First-principles data

Crystal, Space group, System, Theory, Remark, Formation energy per atom [eV atom⁻¹]
rhombohedral Y2CO, R-3m, -, MACE-MPA-0 (machine-learned potential), -, -1.82
TaW2Mo, Cmm2, -, LDA, doubtful: it includes the strain energy of another functional's geometry, -0.07
Y3ScGaInN6, Cm, -, PBE, doubtful: it includes the strain energy of another functional's geometry, -1.06
Si2GeP3, -, free-standing 2D crystal, PET-OMAD-S (machine-learned potential), -, -0.08